DFT results

When a substitutional Ni impurity at the Cu site (Ni$_{\mathrm{Cu}}$) in Ba1 Cu2 Si1 (R$\bar{3}$m, No. 166) (1/16 substitution) is calculated with DFT (PBEsol), the substitution energy is -0.40 eV. We ran hybrid DFT (HSE06) on Pd substituting for Cr in C15 NbCr2 (Fd-3m) (1 in 16) (remark: doubtful: it includes the strain energy of another functional's geometry) and found that its substitution energy is -0.50 eV. We ran PET-OMat-S (machine-learned potential) on Pt substituting for Nb in 2H-NbSe2 (P63/mmc) (1 in 8) (remark: doubtful: it includes the strain energy of another functional's geometry) and found that its substitution energy is 2.05 eV. When a substitutional La impurity at the Y site (La$_{\mathrm{Y}}$) (3-fold site) in P1 Te1 Y2 (R3m, No. 160) (1/14 substitution) is calculated with DFT (LDA) (remark: doubtful: it includes the strain energy of another functional's geometry), the substitution energy is 0.34 eV. We ran MACE-MPA-0 (machine-learned potential) on a substitutional In impurity at the Sn site (In$_{\mathrm{Sn}}$) in a sheet of Pt2 Se6 Sn1 (1/4 substitution) and found that its substitution energy is -0.06 eV. We ran DFT (PBEsol) on a substitutional Si impurity at the As site (Si$_{\mathrm{As}}$) (4-fold site) in As2 Ir1 La1 Rh1 (Cmme, No. 67) (1/12 substitution) and found that its substitution energy is -0.55 eV. When a substitutional Ge impurity at the As site (Ge$_{\mathrm{As}}$) (site 1 of 2) in As2 Ga3 In3 P4 (P1, No. 1) (1/6 substitution) is calculated with MACE-MPA-0 (machine-learned potential), the substitution energy is 0.92 eV. We ran WC on a substitutional F impurity at the N site (F$_{\mathrm{N}}$) in β-GaN (1/16 substitution) (remark: doubtful: it includes the strain energy of another functional's geometry) and found that its substitution energy is 0.08 eV. When a substitutional Au impurity at the Ru site (Au$_{\mathrm{Ru}}$) in In1 Nb6 Ru1 (Pm$\bar{3}$, No. 200) (1/4 substitution) is calculated with PET-OMat-S (machine-learned potential), the substitution energy is 0.06 eV. When a substitutional P impurity at the Te site (P$_{\mathrm{Te}}$) in ordered Mg$_{0.75}$Hg$_{0.25}$Te (P$\bar{4}$3m, No. 215) (1/16 substitution) is calculated with DFT (PBEsol), the substitution energy is 1.71 eV. We ran r2SCAN+SOC on a substitutional Mo impurity at the Hf site (Mo$_{\mathrm{Hf}}$) in Hf1 Ni1 Rh1 Zn1 (I$\bar{4}$m2, No. 119) (1/8 substitution) and found that its substitution energy is 2.06 eV. When a substitutional Sn impurity at the In site (Sn$_{\mathrm{In}}$) in ordered PdIn$_{0.5}$Ga$_{0.5}$ (P6$_3$/mmc, No. 194) (1/8 substitution) is calculated with hybrid DFT (HSE06), the substitution energy is -0.10 eV. We ran vdW-DF2 on a substitutional Ni impurity at the C site (Ni$_{\mathrm{C}}$) (2-fold site) in α-Mg$_2$C$_3$ (1/24 substitution) (remark: doubtful: it includes the strain energy of another functional's geometry) and found that its substitution energy is 2.94 eV. When a substitutional Ru impurity at the Co site (Ru$_{\mathrm{Co}}$) (next to 2 Co and 10 Cu) in Co2 Cu5 Pt1 (Cmmm, No. 65) (1/8 substitution) is calculated with hybrid DFT (HSE06) (remark: doubtful: the cell isn't fully relaxed), the substitution energy is 1.14 eV. We ran MACE-MPA-0 (machine-learned potential) on a substitutional As impurity at the P site (As$_{\mathrm{P}}$) (site 6 of 6) in Ga2 In1 P3 (Pm, No. 6) (1/12 substitution) and found that its substitution energy is 0.10 eV. When a substitutional Cr impurity at the Nb site (Cr$_{\mathrm{Nb}}$) in Nb1 S1 (P3m1, No. 156) (1/18 substitution) is calculated with DFT (r2SCAN), the substitution energy is 0.68 eV. We ran MACE-MPA-0 (machine-learned potential) on Pb substituting for Al in ZrNiCuAl (F-43m) (1 in 8) and found that its substitution energy is 1.42 eV. We ran DFT (PBEsol) on a substitutional Pt impurity at the Ir site (Pt$_{\mathrm{Ir}}$) in Cr1 Fe4 Ir1 (F$\bar{4}$3m, No. 216) (1/4 substitution) (remark: doubtful) and found that its substitution energy is -0.22 eV. We ran DFT (r2SCAN) on a substitutional B impurity at the C site (B$_{\mathrm{C}}$) (next to 4 Si) in ordered Ge$_{0.5}$SiSn$_{0.5}$C (Pmm2, No. 25) (1/8 substitution) and found that its substitution energy is 0.36 eV. When a substitutional Au impurity at the Pd site (Au$_{\mathrm{Pd}}$) (12-fold site) in P2 Pd7 Sn1 (Fmmm, No. 69) (1/21 substitution) is calculated with DFT (r2SCAN), the substitution energy is 0.89 eV. When a substitutional Sr impurity at the Ba site (Sr$_{\mathrm{Ba}}$) in Ba1 O1 (P4$_2$/mnm, No. 136) (1/16 substitution) is calculated with r2SCAN+D3(BJ) (remark: doubtful: it includes the strain energy of another functional's geometry), the substitution energy is -0.21 eV. When Ag substituting for Mo (11-fold site) in MoAl4 (Cm) (1 in 6) is calculated with DFT (LDA) (remark: doubtful: it includes the strain energy of another functional's geometry), the substitution energy is 1.23 eV. We ran DFT (PBEsol) on a substitutional Ni impurity at the Al site (Ni$_{\mathrm{Al}}$) (site 4 of 5) in ordered In$_{0.375}$Al$_{0.625}$P (R3m, No. 160) (1/20 substitution) (remark: doubtful) and found that its substitution energy is 2.29 eV. We ran r2SCAN+SOC on a substitutional Na impurity at the Ru site (Na$_{\mathrm{Ru}}$) in Al3 Ru2 (I4/mmm, No. 139) (1/10 substitution) (remark: doubtful: it includes the strain energy of another functional's geometry) and found that its substitution energy is 3.60 eV. When a substitutional Pb impurity at the In site (Pb$_{\mathrm{In}}$) (6-fold site) in Bi1 In2 Se4 (Imma, No. 74) (1/8 substitution) is calculated with DFT (PBEsol), the substitution energy is -0.13 eV. When a substitutional Br impurity at the S site (Br$_{\mathrm{S}}$) in Ag2 Hg1 S1 Se3 Si1 (Cm, No. 8) (1/4 substitution) is calculated with r2SCAN+D3(BJ), the substitution energy is 0.65 eV. When Co substituting for Si (next to 3 Ge and 1 Sn) in Si2GeSn (R-3m) (1 in 16) is calculated with MS-B86bl (remark: doubtful: it includes the strain energy of another functional's geometry), the substitution energy is 1.59 eV. When a substitutional vanadium impurity at the Nb site in Nb4 O5 (P4$_2$/nmc, No. 137) (1/16 substitution) is calculated with DFT (r2SCAN), the substitution energy is 0.57 eV. When a substitutional Bi impurity at the Sb site (Bi$_{\mathrm{Sb}}$) (next to 2 Mo, 3 Sb and 1 V) in Mo1 Sb4 V1 (Cm, No. 8) (1/24 substitution) is calculated with DFT (r2SCAN), the substitution energy is 0.70 eV. When a substitutional Sc impurity at the Ti site (Sc$_{\mathrm{Ti}}$) in D019 Ti$_3$Al (1/18 substitution) is calculated with hybrid DFT (HSE06) (remark: doubtful: it includes the strain energy of another functional's geometry), the substitution energy is 0.47 eV. When a substitutional Ir impurity at the Co site (Ir$_{\mathrm{Co}}$) in Co1 Ru1 V6 (Pm$\bar{3}$, No. 200) (1/4 substitution) is calculated with r2SCAN+rVV10, the substitution energy is -1.66 eV. When a substitutional Pb impurity at the Hf site (Pb$_{\mathrm{Hf}}$) in 1T-HfSe$_2$ (1/9 substitution) is calculated with DFT (LDA) (remark: doubtful: it includes the strain energy of another functional's geometry), the substitution energy is 4.20 eV.